PBEsol run on In8N3As5 (Pmm2), neutral In vacancy (site 2 of 5), 32-atom host supercell finished: calculated HOMO-LUMO energy gap ΔEHL = 0.000 eV
PBEsol run on terlinguaite (Hg2OCl), neutral O vacancy, vs. pure elements, 32 atoms/cell (remark: doubtful: it relaxed to a cell whose proportions differ from the given one's by over 8%) finished: defect formation energy = 1.6 eV
HISS run on ScCuOS (P4/nmm) finished: calculated minimum direct band gap = 3.371 eV, harmonic mean of the directional hole effective masses = 0.742 m_e
PBEsol run on TiMnIrZn (F-43m) finished: softest optical mode frequency at q = 0 (negative if unstable) = 174.4 cm^-1
HSE06 run on La3Cu2Zn7 (C2/m) (remark: doubtful: it includes the strain energy of another functional's geometry) finished: formation energy = -0.3 eV/atom
r²SCAN run on MgB4 (Pnma), substitutional Bi on the Mg site, site fraction 1/8 finished: unit cell dimension a = 5.469 Å, length of lattice vector b = 4.413 Å, unit-cell edge length c = 7.596 Å, mean dopant–neighbour distance over the 5 closest atoms = 2.588 Å, ΔV/V (per-atom volumes) = 3.215 %
HSEsol run on YCu3P2 (C2/m), (001) surface, 12.7 Å film (remark: doubtful: it includes the strain energy of another functional's geometry) finished: γ_surf = 1.1 J/m^2
r²SCAN run on (11-20)-oriented MnNi3Ga2 surface (P-3m1), 8.1 Å thick layer finished: average nearest-neighbor distance ⟨dNN⟩ = 2.437 Å, distance between the top and bottom atomic planes of the slab = 6.371 Å, shortest interatomic contact = 2.395 Å
r²SCAN run on L10 FePt (P4/mmm), substitutional Cd on the Pt site, site fraction 1/16 (remark: doubtful) finished: cell spin magnetic moment = 56.49 μ_B
HSE06 run on LiFeW2O8 (C2/c), Ni substituting for Fe, 1 in 4 (remark: not the ground state; doubtful: it includes the strain energy of another functional's geometry) finished: substitutional energy = 2.4 eV
r²SCAN run on (100)-oriented Zr2Co2Au surface (P4/mbm), 10.4 Å thick layer finished: average nearest-neighbor distance ⟨dNN⟩ = 2.560 Å, distance between the top and bottom atomic planes of the slab = 8.950 Å, shortest interatomic contact = 2.484 Å
r²SCAN+rVV10 run on NiCu2Al2 (R3m), substitutional Sn on the Al site (next to 6 Al and 6 Cu), site fraction 1/14 finished: DOS within ~0.4 eV of EF = 0.466 states/eV per atom